crystal; space group; system; functional; result; measured
Sc2YN3; Immm; -; r2SCAN meta-GGA; hole mass (harmonic mean over directions) 0.366 m_e; -
tetragonal Sn-Al compound Sn2Al; No. 139; -; DFT (PBE); energy of formation 0.13 eV per atom; -
monoclinic cobalt platinum nickel silicide Co2PtNiSi4; No. 6; -; SCAN; density of states within about 0.2 eV of the Fermi level 0.197 states/eV per atom; -
L11 NiCu; -; -3.6% biaxial strain in the (0001) plane; EAM (force field); "energy relative to the unstrained cell 36.51 meV/atom; mean in-plane stress, positive in tension -15.59 GPa"; -
ilmenite-type magnesium metatitanate; -; -2% biaxial strain in the (0001) plane; WC; computed smallest direct gap 3.573 eV; unstrained MgTiO3 (R-3): band gap 3.7 eV (298 K)
trigonal magnesium cadmium zinc oxide MgCdZn8O10; No. 156; -; MACE-MPA-0 (machine-learned potential); volume 12.8 Å³ per atom; -
tetragonal strontium aluminum telluride SrAl2Te4; No. 97; -; HSE06@PBE; computed smallest direct gap 2.227 eV; -
orthorhombic Zn3Ge3P4F4; No. 44; at 1.5 GPa; DFT (PBE); change in volume -4.870 %; -